Calculated properties

r2SCAN on r2SCAN+rVV10 geometries predicts that the reaction As-As + HF → As-F + H-As of one molecule with one As-As bond in As$_{2}$Se$_{3}$ glass (at one 2.52 Å bond picked as typical, with the attacked As bonded to 2 Se and 1 As, and the leaving As to 2 Se and 1 As at angles of 93° and 106° to the bond) (remark: not checked against measurements; a learned potential made the glass) has an energy of the molecule beside the bond before it reacts (relative to the free gas and the empty glass) of 0.03 eV.
HSE06 on r2SCAN geometries predicts that a Ga atom (bonded to 4 O; 3.56 Å from the defect) at an O vacancy with one H 2.6 Å away (charge -1; as H on metal; the missing O was bonded to 3 Ga; the metals nearest to the vacant site are Ga at 1.4 Å, Ga at 1.6 Å, Ga at 2.2 Å, Ga at 3.4 Å and Zn at 3.4 Å) in non-crystalline Ga-Zn oxide of metal composition Ga:Zn = 2:1 (remark: such values missed their lab check; a learned potential made the glass; metals trap two of the electrons) has a quadrupole coupling C_Q of ⁷¹Ga of -9.3 MHz.
r2SCAN meta-GGA predicts that an O atom (bonded to 2 Ga and 1 Zn; 3.10 Å from the defect) at an O vacancy (charge +2; the missing O was bonded to 2 Ga and 1 Zn; nearest metals Ga at 2.7 Å, Ga at 3.2 Å, Ga at 3.3 Å, Zn at 3.4 Å and Ga at 3.5 Å) in non-crystalline Ga-Zn oxide of metal composition Ga:Zn = 1:1 (remark: such values missed their lab check; a learned potential made the glass; includes a lasting rearrangement of the glass) has a quadrupole coupling C_Q of ¹⁷O of 5.56 MHz and a field-gradient asymmetry η of 0.48.
r2SCAN+rVV10 on r2SCAN geometries predicts that one impact of a neutral 50 eV Ar atom on bare Si(100), with buckled dimers (p(2×2)) (incident along the normal, on a line that passes 1.31 Å from Si 0.7 Å below the top and 0.90 Å from Si 1.4 Å below the top, slab at 0 K, at the moment of the greatest force on the projectile) (remark: not checked against measurements; one trajectory, not a mean) has a potential energy (relative to the slab at rest and the projectile far away) of 19.58 eV.
rev-vdW-DF2 predicts that N$_{2}$H$_{4}$(ad) → 2 NH$_{2}$(ad) on Mo(110) (C$_{6}$H$_{6}$ precoverage: 1.1 nm⁻²) (1.75 nm² cell) has a N-N distance in the transition state (breaking bond) of 1.76 Å, a magnitude of the transition state's imaginary frequency (rigid slab) of 569 cm-1, a net Bader charge on the adsorbate in the transition state of -0.23 e and a zero-point correction to the forward barrier of -0.10 eV.
ωB97M-V/SMD//B3LYP-D4 predicts that the third transition state in the aqueous cleavage of the Ge-N bond of GeF3-NH2 (a cluster model of the oxidised surface of a nitride of Ge) by H2O2 (keeping its O-O bond) (3 further explicit waters, etchant at 1 mol/L, associative path; at this point: H transfer) has a Ge-N Wiberg bond order (bond to the leaving group) of 0.73, an intrinsic atomic orbital charge on the central Ge of 1.84 e and an intrinsic atomic orbital charge on the leaving N of -0.89 e.
HSE06 hybrid DFT predicts that Zn adsorbed on free-standing single-layer 2H-WSe$_{2}$ has a most stable charge with Fermi level in mid gap of 0.00 e and an only stable charge of 0.00 e.
PBEsol on r2SCAN geometries predicts that vacancy-mediated calcium diffusion in Al$_{3}$Ni$_{2}$ (P-3m1) (on Al's site, paired with a vacancy of Al) (remark: not checked against measurements; activation energies built on it missed their lab check) has a migration barrier (within the (001) plane) of 2.70 eV, a upper bound on the migration barrier (in all three dimensions) of 3.05 eV and a top of the highest hop in which the guest moves (above the lowest guest-vacancy pair) of 2.72 eV.
LC-ωPBE-D3(BJ)/SMD//B3LYP-D4 predicts that Ge-Si bond breaking by F⁻(aq) in SiGe modeled as a GeH$_{2}$F-SiH$_{3}$ cluster (3 further explicit waters, etchant at 1 mol/L, direct path with no adduct) (remark: this method missed its lab check; the change with temperature is unreliable; ωB97M-V's barriers for Ge and SiGe are far above those from measured etch rates) has a log10 of the Eyring rate per bond in s⁻¹ (80 °C, 1 mol/L of etchant) of -12.8.
ωB97M-V/SMD//B3LYP-D4 predicts that Si-N bond breaking in silicon nitride (modeled by the cluster Si(NH$_{2}$)(OH)$_{2}$-N(SiH$_{3}$)$_{2}$) by an aqueous etchant of HF plus HCl (3 further explicit waters, etchant at 1 mol/L, its parts already together, associative path) (remark: this method missed its lab check; probably overstates the barrier, as another protonated group would leave first; ωB97M-V's Si-N barriers are far below those from measured etch rates) has a Gibbs energy barrier at 25 °C (largest rise from the reactants or any minimum reached first) of 23.2 kJ/mol and a log10 of the Eyring rate per bond in s⁻¹ (25 °C, 1 mol/L of preassociated etchant) of 8.7.
r2SCAN ΔSCF gives an O atom (neighbours Ga at 1.85 Å (which has 5 O), In at 2.19 Å (3 O), In at 2.27 Å (5 O), In at 2.33 Å (6 O); 2.75 Å from the defect) at an O vacancy holding one H (charge +1; as H on metal; the missing O was bonded to 3 In and 1 Ga; nearest metals In at 2.5 Å, In at 2.5 Å, In at 2.7 Å, Ga at 2.7 Å and In at 3.0 Å) in amorphous In-Ga oxide (In:Ga = 1:1) (remark: not checked against measurements; a learned potential made the glass; includes a lasting rearrangement of the glass; without the cell's charged background, about 0.2 eV higher per unit of positive charge) a core-level O 1s binding-energy shift (relative to its element's mean in the defect-free film) of 0.41 eV.
PBEsol on HSE06 geometries gives an osmium dopant on an aluminum site in alpha-alumina (R-3c) (charge +1, spin 1, about C1 symmetry, nucleus: Os with 6 O at 1.94 to 2.02 Å, part of the defect and with the most spin) (remark: transition-metal guests' couplings missed their lab check; not fully relaxed; much of the isotropic part may be the PAW potential's error; the PAW potential made test molecules' isotropic parts too large; the orbital term is left out, and may be large; the isotropic part lacks core polarization) an isotropic ¹⁸⁹Os hyperfine coupling a of -212 MHz.
HSE06 hybrid DFT predicts that a palladium dopant on a gallium site in monoclinic gallium oxide (charge 0, spin 1/2, on the Ga site with 6 O at a mean 2.00 Å, about C1 symmetry, nucleus: O with 2 Ga at 1.81 to 1.89 Å and 1 Pd at 2.17 Å, 2.17 Å from the atom with the most spin) has an isotropic ¹⁷O hyperfine coupling a of -90.5 MHz, an axial ¹⁷O hyperfine coupling b (A∥ = a + 2b) of -26.3 MHz, a quadrupole coupling eQVzz/h of ¹⁷O of 5.02 MHz, a field-gradient asymmetry η of 0.50, a net spin on the atom (in its Voronoi cell) of 0.157 electrons and a net s spin on the atom (in its PAW sphere) of 0.011 electrons.
r2SCAN meta-GGA gives an In atom (bonded to 6 O; 3.37 Å from the defect) at an O vacancy holding two H (charge 0; as two H on metals; the missing O was bonded to 3 In and 1 Ga; nearest metals Ga at 1.8 Å, In at 2.3 Å, In at 2.4 Å, In at 2.5 Å and In at 3.6 Å) in a-In–Ga–Zn–O with cation ratio In:Ga:Zn = 10:1:1 (remark: not checked against measurements; a learned potential made the glass; includes a lasting rearrangement of the glass; with the core hole its sign may differ) an initial-state In 1s binding-energy shift (relative to its element's mean in the defect-free film) of 0.13 eV and an initial-state In 1s binding-energy shift (relative to the same atom without the defect) of -0.08 eV.
rev-vdW-DF2 predicts that an ordered monolayer of the phosphonic acid C7H9O3P (R-PO(OH)2 → RPO3H* + ½ H2, R = benzyl) on bare Al(111) (3.63 molecules per nm², 1 per cell) has a mean number of bonds to the surface of 2 per molecule and a mean bond length from the molecule's O to the surface's Al of 1.94 Å.
DFT-LDA gives monoclinic Hf$_{0.5}$Zr$_{0.5}$O$_{2}$, space group P21/c, doped with strontium (6.25% of cation sites) and containing 3.12% compensating oxygen vacancies (clamped to the polar phase's (111) plane at +2% biaxial strain, in its own lowest orientation, one quasi-random Hf15Zr15Sr2O62 cell) (remark: not checked against measurements) an energy relative to the polar Pca21 film of -3.4 meV per formula unit.
r2SCAN on r2SCAN+rVV10 geometries predicts that a surface O atom (bonded to H and 3 In; 0.1 Å above the adsorbate-free surface's top heavy atom) beside reacted H2S (split into SH (on In) and H (on O)) on uncovered (111) face of In$_{2}$O$_{3}$ in its bixbyite form (coverage 0.56 per nm²) (remark: other products may be lower) has a Bader charge of O (ground state) of -1.32 e and a Bader charge of O (with the core hole, counting its charge) of -0.85 e.
PBEsol on r2SCAN+rVV10 geometries predicts that a free-standing (010) slab of antipolar orthorhombic (Pbca) ZrO$_{2}$ with 6 cation layers (indexed on a 10.1 × 5.3 × 5.1 Å cell, with 5 H2O taken up on each face per 51 Å² cell) (remark: the same calculation in r2SCAN+rVV10 missed its lab check; the bare film is only metastable) has an energy change from the bare film (per H2O taken up, negative if favorable) of -1.202 eV.
r2SCAN meta-GGA gives Co substituting for Ti at the coincidence interface of C54 TiSi2(001) with Ti-terminated TiN(111) (one solute atom per 1.38 nm², matched at 7:19 surface cells, rotated by 4.2°, TiN strained by -3.1% and -3.6%, with a the shortest axis and c the longest) (remark: not checked against measurements; an idealized interface, with no sites tried inside the TiN; the host has moments that may be an artifact; the interface was relaxed in a higher electronic state; the fracture surfaces are metastable; the conductor would break within itself first) a free-surface segregation energy from a substitutional site in bulk TiSi2 (negative if bound) (solute on the TiN fracture surface) of -0.09 eV.
r2SCAN+rVV10 gives hafnium disulfide (P-3m1) (1T polytype, in tension along [2-1-10], other stresses relaxed) a distance between the Hf-S neighbours that the load stretches most (at 12.5% tensile strain) of 2.632 Å.
r2SCAN with HSE06 band edges predicts that a silver interstitial in ferroelectric lithium niobate (remark: a lower state may be missing; a charge may not be stable; the guest may have taken a host atom's site) has a zero phonon line (electron capture at charge +2) of 3.10 eV, a relaxation energy (electron capture at charge +2) of 1.07 eV, a mean phonon energy (electron capture at charge +2) of 54 meV, a classical barrier to nonradiative capture (electron capture at charge +2) of 0.95 eV and an emission width at 300 K (electron capture at charge +2) of 0.64 eV.
r2SCAN meta-GGA predicts that amorphous Ga-Sn oxide (Ga:Sn = 1:1) (remark: a learned potential made the glass; not checked against measurements) has a mean electron effective mass of 0.254 m_e and an electronic dielectric constant of 3.95.
transition-state theory on r2SCAN+rVV10 with PBEsol's prefactor predicts that one adsorbed magnesium atom at a step with a triangular microfacet (B type) on the (111) surface of palladium (remark: this method missed its lab check on barriers; the slab's magnetism may be an artefact) has a rate per path of hopping along the step's foot (25 °C) of 1.3e+08 s⁻¹, a rate per path of hopping along the step's foot (100 °C) of 9.7e+08 s⁻¹, a rate per path of hopping along the step's foot (250 °C) of 9.4e+09 s⁻¹ and a rate per path of hopping along the step's foot (400 °C) of 3.3e+10 s⁻¹.
r2SCAN ΔSCF gives a Zn atom (neighbours O at 1.80, 1.86 and 2.05 Å; nearest metal Zn at 3.01 Å; 2.32 Å from the defect) at an O vacancy (charge +2; the missing O was bonded to 1 In and 3 Zn; nearest metals Zn at 2.3 Å, Zn at 2.3 Å, Zn at 2.5 Å, In at 2.5 Å and Zn at 3.1 Å) in amorphous In-Zn oxide (In:Zn = 1:3) (remark: not checked against measurements; a learned potential made the glass; includes a lasting rearrangement of the glass; without the cell's charged background, about 0.2 eV higher per unit of positive charge) a core-level Zn 2p binding-energy shift (relative to its element's mean in the defect-free film) of 0.52 eV.